Calculated properties

formula, space group, case, functional, remark, "binding energy of interstitial F to the vacancy (positive if they attract, without zero-point energy) [eV]", "binding energy of interstitial F to the vacancy (positive if they attract, with zero-point energy from r2SCAN) [eV]"
tetragonal Ta₄N₅, I4/m, "bound F–vacancy pair, with the vacancy on the Ta site,, F with 2 Ta and 3 N neighbors", RPBE on rescaled r2SCAN geometries, not checked against measurements, 1.10, 1.09